Calculated properties

(-111)-oriented monoclinic HfO2 with a hydroxylated surface holding 2.3 terminal OH, 2.3 bridged OH and 2.3 H2O per square nanometre, C atom (bonded to 3 H and Si; one of 3 alike) of intact adsorbed SiMe3Cl, 0.76 nm⁻² coverage | PBEsol ΔSCF on r2SCAN+rVV10 geometries (remark: its lab check passed, but had no case like this) | C 1s core-level binding energy (CLBE, from the surface's pre-adsorption vacuum level, aligned to one measured peak) 289.72 eV